Calculated properties

At the GGA-PBEsol level, tetragonal Ni₄CuSn₅ (P4/m, tetragonal) shows a formation energy from the elements of 0.02 eV/atom.
According to MACE-MPA-0 (machine-learned potential), GaTe (R3m) (remark: doubtful: it includes the strain energy of another functional's geometry) has a formation energy from the elements of -0.39 eV/atom. When GaTe (C2/m) is measured, the formation enthalpy is -0.40835 eV/atom (298 K, calorimetry).